Crystal & Case & Functional & Remark & Result \\
\hline
β-Si3N4(0001) surface with 6.0 NH2 and 6.0 NH groups per nm² & surface N atom (bonded to 2 H and Si, and to Al of the adsorbate; donating an H bond to N; level with the adsorbate-free surface's top heavy atom) beside intact adsorbed AlMe2(OiPr), coverage 0.67 × 10¹⁴ cm⁻² & PBEsol ΔSCF on r2SCAN+rVV10 geometries & its lab check passed, but had no case like this & core-level N 1s binding energy (from the vacuum level of the adsorbate-free surface, calibrated to one measured line) 402.83 eV; core-level N 1s binding-energy shift (relative to the substrate's own line) 2.28 eV \\
(101)-oriented α-cristobalite SiO2 with 4.9 × 10¹⁴ surface NH2 groups/cm² & N atom (in C9H24HfN3; bonded to 2 C and Hf; one of 2 alike) of the adsorbed product of the step N-H* + Hf(NEtMe)4 → N-Hf(NEtMe)3* + HNEtMe, coverage 0.61 × 10¹⁴ cm⁻² & r2SCAN ΔSCF on r2SCAN+rVV10 geometries & its lab check passed, but had no case like this; one of several forms of this termination; the surface is metastable, as it has a lower form; the product may have lower forms & core-level N 1s binding energy (from the vacuum level of the adsorbate-free surface, calibrated to one measured line) 401.67 eV \\